formula  functional  remark  result
a single S adatom on Pd(111)  DFT-PBEsol  -  adatom–Pd bond length (shortest) at the most stable site 2.21 angstrom; vertical adatom height in the most favourable adsorption site, referenced to the clean surface's outermost atom 1.51 angstrom; Bader charge at the lowest-energy site -0.12 e; magnitude of the adatom's Hirshfeld magnetic moment (spin only) at the lowest-energy site 0.00 μB; relative energy of the hcp site with respect to the fcc site 0.082 eV
Mo adatom on pseudomorphic 2 ML Pd/W(110)  r2SCAN+rVV10  the adatom is metastable, as it's lower once it enters or rearranges the surface; the added element's arrangement is assumed  adatom–Pd bond length (shortest) at the most stable site 2.34 angstrom; vertical adatom height in the most favourable adsorption site, referenced to the clean surface's outermost atom 1.20 angstrom; Bader charge at the lowest-energy site 0.90 e; magnitude of the adatom's Hirshfeld magnetic moment (spin only) at the lowest-energy site 1.33 μB